Compound & Space group & Method & Remark & Mean electron effective mass [electron masses] \\
\hline
VGaO4 & No. 30 & PBEsol & doubtful & 1.98 \\